Relaxed structures from a DFT study of an O vacancy near the interface of Al2O3 on Al0.25Ga0.75N(0001)

They can include metastable forms and reference structures, such as a clean host or a free molecule. Learned potentials proposed many of the starting structures, and made any amorphous part.

A reaction's end (Al71Ga56H5N75O78, charge +1), relaxed in HSE06:
285
Lattice="11.4785 0 0 -0.4415 11.47 0 -0.3357 -0.4538 23.5157" pbc="T T T"
N 5.577 3.19 0.027
N 2.538 4 0.095
N 10.964 4.798 0.132
N 7.86 5.501 0.081
N 0.801 10.108 0.051
N 0.353 1.689 0.206
N 8.735 2.407 0.185
N 4.713 6.301 0.2
N 6.921 8.595 0.191
N 3.946 9.344 0.243
N 6.534 0.172 0.315
N 1.741 7.091 0.277
N 10.049 7.847 0.33
N 9.11 10.922 0.346
Al 5.166 1.46 0.712
Ga 2.176 2.189 0.723
Ga 7.358 3.729 0.707
Ga 10.487 3.013 0.78
Ga 4.318 4.479 0.765
Ga 1.238 5.263 0.808
Ga 9.583 6.006 0.827
Ga 6.542 6.767 0.787
Al 3.49 7.586 0.846
Ga 2.563 10.635 0.753
Ga 10.954 11.346 0.816
Al 8.28 0.722 0.898
Ga 0.363 8.364 0.854
Ga 8.668 9.09 0.911
Al 5.664 9.843 0.862
N 5.164 1.4 2.656
N 2.151 2.175 2.693
N 10.516 2.975 2.721
N 7.393 3.73 2.692
N 4.314 4.495 2.718
N 6.521 6.802 2.737
N 3.399 7.568 2.73
N 5.657 9.896 2.745
N 2.549 10.677 2.71
N 8.237 0.687 2.769
N 1.244 5.307 2.756
N 9.614 6.017 2.773
N 0.395 8.314 2.791
N 8.723 9.091 2.822
N 10.946 11.375 2.753
Al 6.495 0.188 3.338
Al 3.44 0.937 3.334
Ga 5.632 3.196 3.32
Ga 2.55 3.979 3.347
Ga 3.865 9.373 3.346
Ga 0.365 1.7 3.361
Ga 8.732 2.479 3.361
Ga 10.954 4.753 3.389
Ga 7.83 5.508 3.364
Ga 4.75 6.288 3.352
Al 1.684 7.051 3.375
Ga 10.07 7.811 3.389
Ga 6.949 8.583 3.409
Ga 0.809 10.121 3.399
Ga 9.16 10.892 3.398
N 6.516 0.181 5.238
N 3.403 0.899 5.25
N 0.313 1.723 5.314
N 8.78 2.479 5.315
N 5.641 3.215 5.275
N 2.543 3.977 5.295
N 10.928 4.709 5.343
N 7.809 5.546 5.313
N 4.792 6.316 5.307
N 1.665 7.037 5.272
N 10.036 7.84 5.335
N 3.838 9.389 5.296
N 0.826 10.129 5.341
N 9.171 10.841 5.347
N 6.985 8.564 5.357
Ga 8.282 0.681 5.922
Ga 5.173 1.431 5.9
Ga 2.097 2.193 5.944
Al 10.503 2.959 5.945
Ga 7.411 3.735 5.916
Ga 4.318 4.508 5.89
Ga 1.224 5.256 5.949
Ga 9.604 6.028 5.921
Al 6.527 6.807 5.909
Ga 3.428 7.584 5.915
Ga 0.349 8.329 5.936
Al 8.733 9.087 5.93
Ga 5.629 9.871 5.913
Al 2.551 10.634 5.922
Ga 11.388 -0.081 5.961
N 4.269 4.495 7.83
N 6.53 6.806 7.797
N 8.752 9.098 7.826
N 2.569 10.608 7.822
N -0.057 -0.053 7.919
N 8.282 0.706 7.881
N 5.16 1.446 7.852
N 2.059 2.227 7.921
N 10.497 2.904 7.855
N 7.433 3.7 7.867
N 1.252 5.226 7.924
N 9.617 6.012 7.861
N 3.433 7.623 7.87
N 0.35 8.315 7.884
N 5.584 9.877 7.862
Ga 5.624 3.236 8.438
Ga 4.756 6.296 8.413
Ga 6.96 8.617 8.431
Ga 6.501 0.193 8.5
Ga 3.397 0.921 8.504
Al 0.329 1.689 8.534
Al 8.746 2.45 8.453
Al 2.571 3.97 8.475
Ga 10.907 4.718 8.496
Ga 7.839 5.522 8.459
Ga 1.679 7.052 8.505
Ga 10.059 7.793 8.497
Al 3.856 9.379 8.468
Ga 0.813 10.094 8.529
Ga 9.193 10.886 8.492
N 8.77 2.472 10.337
N 4.766 6.273 10.337
N 5.599 3.27 10.377
N 2.648 3.979 10.387
N 7.809 5.534 10.408
N 10.063 7.759 10.447
N 6.938 8.693 10.368
N 3.854 9.414 10.371
N 9.211 10.882 10.441
N 6.463 0.205 10.468
N 3.37 0.889 10.476
N 0.301 1.68 10.487
N 10.873 4.695 10.467
N 1.692 7.023 10.482
N 0.857 10.042 10.496
Ga 7.4 3.716 10.912
Ga 1.229 5.194 10.886
Ga 6.503 6.862 10.946
Ga 8.284 0.691 11.048
Ga 5.123 1.514 11.025
Ga 2.085 2.226 11.047
Al 10.452 2.93 11.028
Al 4.375 4.557 10.987
Ga 3.493 7.594 10.966
Ga 8.746 9.104 10.985
Al 5.598 9.903 10.978
Ga 0.341 8.254 11.135
Al 2.555 10.605 11.111
Ga -0.06 -0.187 11.158
Ga 9.538 6.005 11.15
H 8.34 0.742 12.592
O 1.131 4.967 12.719
O 6.601 7.327 12.719
O 5.352 9.889 12.725
O 4.736 2.017 12.849
O 7.323 3.369 12.75
O 4.703 4.743 12.767
O 3.872 7.473 12.773
O 9.065 8.95 12.811
O 10.395 2.964 12.859
O 2.604 10.815 12.923
O 1.883 2.409 12.973
O 9 6.095 12.99
O 0.231 7.866 13.047
O -0.237 10.7 12.959
Al 8.16 7.633 13.539
Al 5.678 3.379 13.628
Al 0.518 3.51 13.64
Al 8.746 2.838 13.733
Al 5.327 8.267 13.681
Al 3.974 6.035 13.796
Al 0.821 6.353 13.773
Al 4.187 10.7 13.818
Al 10.576 9.197 13.906
Al 3.323 2.148 13.982
Al 1.124 11.17 14.165
O 8.666 1.285 14.65
O -0.374 5.373 14.625
O 2.392 6.157 14.65
O 5.481 0.403 14.827
Al 9.326 5.68 14.759
O 6.963 8.536 14.752
O 0.371 0.836 14.946
O 4.146 3.482 14.888
O 5.099 6.757 14.91
O 4.252 9.282 14.858
O 9.024 3.938 15.045
O 9.572 7.573 14.966
O 3.023 0.739 15.054
O 6.684 2.906 15.083
O 0.735 9.68 15.118
O 9.462 10.178 15.096
Al 10.138 0.43 15.216
Al 6.994 1.087 15.426
O 0.834 3.336 15.38
O 7.528 5.838 15.553
Al 7.985 9.541 15.82
Al 6.497 7.217 15.995
Al 7.502 4.119 16.181
Al -0.116 4.699 16.322
Al 4.44 0.765 16.38
Al 2.343 6.328 16.419
O 7.236 11.005 16.392
Al 0.61 1.858 16.495
Al 4.024 9.007 16.544
Al 4.336 3.832 16.623
O 2.496 8.087 16.715
O 10.356 1.127 16.824
O 9.748 5.676 16.845
Al 9.634 7.451 16.826
Al 0.992 9.121 16.752
O 0.757 6.056 16.931
O 6.106 1.337 17.032
O 8.009 8.2 16.989
O 5.934 4.394 17.244
O 5.312 7.934 17.218
O 3.772 2.268 17.271
O 3.285 5.126 17.308
O 10.81 8.733 17.266
O 3.946 10.64 17.288
O -0.198 3.321 17.533
O 8.51 3.654 17.655
H 11.034 -0.128 17.932
Al 7.124 0.285 17.907
Al 9.639 2.336 17.923
O 1.559 9.818 18.341
Al 9.099 5.204 18.54
O 8.473 1.073 18.629
O -0.702 10.979 18.839
Al 1.582 0.012 18.943
O 9.732 7.15 18.887
Al 5.069 7.586 18.945
Al 10.183 9.016 18.937
Al 3.494 2.32 19.043
Al 5.943 4.583 19.052
O 5.896 10.704 19.085
O 2.146 3.562 19.219
Al 2.917 5.249 19.228
O 3.732 8.724 19.247
Al 4.072 10.552 19.189
Al 0.288 3.34 19.332
O 4.666 5.917 19.308
O 8.719 10.013 19.323
O 3.39 0.538 19.393
O 10.674 4.84 19.442
O 1.681 6.588 19.375
O 10.555 2.022 19.482
Al 1.929 8.397 19.518
Al 9.765 0.399 19.619
O 4.945 3.204 19.608
O 7.573 5.128 19.573
Al -0.17 6.558 19.685
Al 7.096 9.617 19.749
O 6.495 8.024 19.809
O 0.1 8.475 19.94
O 1.498 -0.332 20.903
O 3.926 10.542 21.148
O 0.544 3.534 21.202
O 3.059 5.039 21.155
O 9.304 0.522 21.332
O 6.752 1.984 21.266
O 3.4 2.199 21.315
O 2.03 8.612 21.335
O 10.809 6.277 21.441
Al 3.117 0.367 21.518
Al 5.3 2.878 21.497
O 8.954 3.773 21.486
O 5.825 4.712 21.455
Al 7.614 5.062 21.541
O 7.206 9.689 21.515
O 8.018 6.858 21.61
O 4.811 7.574 21.59
O 10.015 9.197 21.635
Al 0.459 9.528 21.617
Al 2.241 3.562 21.729
Al 8.356 2.054 21.825
Al 10.605 4.463 21.75
Al 4.473 5.824 21.85
Al 6.615 7.995 21.771
Al 3.654 8.934 21.896
Al 9.632 7.455 22.024
Al 8.73 10.376 22.054
H 0.002 1.217 22.703
H 6.244 -0.3 22.808
H 1.375 6.661 22.774
N 3.138 0.446 23.491
